DFT results

With LDA, we obtain for ZrO₂:(Al,F) in the polar Pca2₁ phase, 3.12% cation-site Al and 1.56% anion-site F (stress-free, one quasi-random Zr31AlO63F cell, single domain, axis 1 the long one and 3 along the polarization as counted from fluorite) (remark: not checked against measurements) a piezoelectric constant e33 of -1.77 C/m², a piezoelectric constant e31 of -1.39 C/m², a piezoelectric constant e32 of -1.79 C/m², a piezoelectric constant e15 of -0.23 C/m² and a piezoelectric constant e24 of 0.76 C/m².
Calculations on the etch step (*N)3Si(NH2) + HF(g) + HF(g) → (*N)2SiF(NH2) + *NH + HF(g) (HF breaking the Si-N back bond, with a second HF as the proton's relay) on β-phase Si₃N₄ (101̄0) surface functionalized with NH₂ at 4.5 groups/nm² and NH at 4.5 groups/nm² (1.32 nm² cell) with transition-state theory on HSE06-D3(BJ)//r2SCAN+rVV10 (remark: r2SCAN+rVV10 missed its lab check on barriers; a higher saddle may lie on the way; a lower adsorbed state, with the proton already passed, may exist; a lower path may exist; a proton is already shared or passed in the adsorbed state; the saddle covers only a later part of the step) yield a log10 of the rate constant of crossing the barrier in s⁻¹ (from the adsorbed state, 25 °C) of -23.1, a log10 of the rate constant of crossing the barrier in s⁻¹ (from the adsorbed state, 250 °C) of -7.5 and a log10 of the rate constant of crossing the barrier in s⁻¹ (from the adsorbed state, 600 °C) of 0.9.
Calculations on the second transition state in the aqueous cleavage of the Si-N bond of Si(NHSiH3)(NH2)2-NH2 (a cluster model of silicon nitride) by F⁻ (3 further explicit waters, etchant at 1 mol/L, associative path; at this point: H transfer) with ωB97M-V/SMD//B3LYP-D4 yield a Si-N Wiberg bond order (bond to the leaving group) of 0.53, an intrinsic atomic orbital charge on the central Si of 1.75 e and an intrinsic atomic orbital charge on the leaving N of -0.89 e.
Calculations on the gas-phase dipolar dissociation e⁻ + AlCl(OH₂) → AlCl⁻ + H₂O⁺ + e⁻ with B2GP-PLYP-D3(BJ)//ωB97X-D3(BJ) (remark: not checked against measurements) yield a thermochemical threshold energy at 0 K of 12.67 eV.
With r2SCAN+rVV10, we obtain for bare buckled-dimer Si(100), p(2×2) cell, following chlorine adsorption to 10.2 × 10¹⁴ cm⁻² (1.18 nm² cell) (remark: a rebuilt layer, which a real surface needn't reach) a mean Bader charge before the modification (surface Si bonded to 1 Cl of the added atoms) of -0.05 e, a mean Bader charge after the modification (surface Si bonded to 1 Cl of the added atoms) of 0.69 e, a mean length of the intact back bonds to Si before the modification (surface Si bonded to 1 Cl of the added atoms) of 2.358 Å and a mean length of the intact back bonds to Si after the modification (surface Si bonded to 1 Cl of the added atoms) of 2.373 Å.
With r2SCAN-D4/SMD//B3LYP-D4, we obtain for the aqueous oxidation of the Ge-Ge bond of GeH(SiH3)2-GeH3 (a cluster model of SiGe) by HO2⁻ (3 further explicit waters, etchant at 1 mol/L, multistep oxidation) (remark: this method missed its lab check; ωB97M-V's barriers for Ge and SiGe are far above those from measured etch rates) a Gibbs energy barrier at 25 °C (largest rise from the reactants or any minimum reached first) of 90.5 kJ/mol and a log10 of the Eyring rate per bond in s⁻¹ (25 °C, 1 mol/L of etchant) of -3.1.
Calculations on an isolated neutral H–Ag atom pair (lowest electronic state found, relative to the separate atoms) with scalar-relativistic r2SCAN (remark: not checked against measurements) yield an interaction energy (0.6 Å apart) of 56.40 eV, an interaction energy (0.7 Å apart) of 30.98 eV, an interaction energy (0.8 Å apart) of 17.07 eV, an interaction energy (0.9 Å apart) of 9.034 eV, an interaction energy (1 Å apart) of 4.225 eV and an interaction energy (1.1 Å apart) of 1.300 eV.
Calculations on the etch step (*Si)Ge(OH)3 + H2O(g) → *SiH + Ge(OH)4(g) (H2O breaking the last Ge-Si back bond; once the site has reacted with 2 H2O) on H/Si₀.₅Ge₀.₅(100)-(2×1) at a coverage of one H on each dimer atom (at the Ge that starts bonded to O at 1.78, O at 1.79, O at 1.80 and Si at 2.39 Å, whose 2.39 Å bond breaks, 1.22 nm² cell) with RPBE//r2SCAN+rVV10 (remark: r2SCAN+rVV10 missed its lab check on barriers; a higher saddle may lie on the way; one random arrangement of the alloy; the saddle covers only part of the step) yield an activation barrier (from the adsorbed state) of 1.84 eV and a transition-state energy (relative to the separated reactants) of 1.67 eV.
With LAK on r2SCAN geometries, we obtain for an O atom (bonded to 1 Ga and 2 Zn; 3.45 Å from the defect) at an O vacancy (charge +2; the missing O was bonded to 1 Ga and 2 Zn; nearest metals Zn at 2.3 Å, Ga at 2.3 Å, Ga at 3.0 Å, Zn at 3.2 Å and Ga at 3.8 Å) in amorphous InGaZnO₄ with a low mass density of 5.53 g cm⁻³ (remark: such values missed their lab check; a learned potential made the glass; includes a lasting rearrangement of the glass; the sign means little, as η is near 1) a quadrupole coupling C_Q of ¹⁷O of -4.93 MHz.
With r2SCAN+rVV10, we obtain for a surface O atom (bonded to H and Si; 0.4 Å below the surface's top heavy atom; one of 4 alike) of a-SiO₂ (4.1 OH/nm²) (remark: one small patch, and a learned potential made the glass; the surface is metastable, as it has a lower form) a bond length O-H of 0.96 Å and a bond length O-Si of 1.62 Å.
With RPBE, we obtain for Mo5 cluster on Rh(111) (unreacted with the surface) (remark: the same calculation in r2SCAN+rVV10 missed its lab check) an energy of the heaped or upright form less the flat-lying form of 0.88 eV.
With HSE06 ΔSCF on r2SCAN geometries, we obtain for an In atom (with a share of the trapped electrons; neighbours O at 2.08, 2.12, 2.22 and 2.33 Å; nearest metal In at 2.79 Å; 2.96 Å from the defect) at interstitial H (charge -1; as a hydroxyl; nearest metals Zn at 2.4 Å, Zn at 2.5 Å, Zn at 2.6 Å, Zn at 2.6 Å and Zn at 2.7 Å) in amorphous oxide of In and Zn in the atomic ratio 1:3 (remark: not checked against measurements; a learned potential made the glass; it may ionize in a larger cell; metals trap two of the electrons, and in HSE06 such forms are almost never as stable as charge +1; without the cell's charged background, about 0.2 eV higher per unit of positive charge) a core-level In 3d binding-energy shift (relative to its element's mean in the defect-free film) of -0.32 eV.